Simulation summary

Task: estimate the r2SCAN+rVV10 result for the 151Eu Mössbauer spectrum of KEuPS4 (space group Pnma).
Answer: Eu IS vs. EuF3 -12.7 mm/s, quadrupole coupling eQV_zz at the Eu site -10.67 mm/s, electric field gradient V_zz at Eu -8.49 ×10²¹ V/m² and quadrupole asymmetry parameter for europium 0.44

Q: What does DFT (r2SCAN) give for the 151Eu Mössbauer spectrum of EuNi2P2 (space group I4/mmm)?
A: The Eu IS vs. EuF3 is -6.8 mm/s, the quadrupole coupling eQV_zz at the Eu site is -2.21 mm/s, the electric field gradient V_zz at Eu is -1.76 ×10²¹ V/m² and the quadrupole asymmetry parameter for europium is 0.00.

Q: What does DFT (r2SCAN) give for 151Eu Mössbauer spectroscopy of FrEuF3 (space group No. 221)?
A: The Eu IS vs. EuF3 is -14.0 mm/s and the quadrupole coupling eQV_zz at the Eu site is 0.00 mm/s.

Q: What does DFT (r2SCAN) give for 151Eu Mössbauer spectroscopy of Eu2P3N7 (space group No. 113)?
A: The Eu IS vs. EuF3 is -0.2 mm/s.